DFT results

- Si(100)-(2×1), with one F on each dimer atom, etch step (*O)(*Si)(*SiF)SiF + F2(g) → (*O)(*Si)SiF2 + *SiF2 (F2 breaking the Si-Si dimer bond; O inserted in one of its back bonds), 1.18 nm² cell: r2SCAN+rVV10 change in the cell's outward dipole (after the step, with any gaseous product gone, from the surface before the step) 0.00 e Å
- α-cristobalite SiO2(101) with 4.9 single silanols per nm², etch step (*NH)Si(CH3)3 + HCl(g) → *NH2 + SiCl(CH3)3(g) (HCl breaking the last Si-N back bond), 1.63 nm² cell: r2SCAN+rVV10 (remark: the saddle covers only a later part of the step) change in the cell's outward dipole (at the transition state, from the surface before the step) -0.14 e Å